First-principles data

Calculations on TaNb2BiO10 (space group Cm, #8) (at 8 GPa) with PBEsol yield a directionally averaged hole effective mass (harmonic mean) of 1.841 m_e. With LDA, we obtain for YZn2In (space group Cmcm, #63) (on the lattice of YZn2Al) a D(E) averaged from about 0.2 eV below to about 0.2 eV above EF of 0.319 states/eV per atom.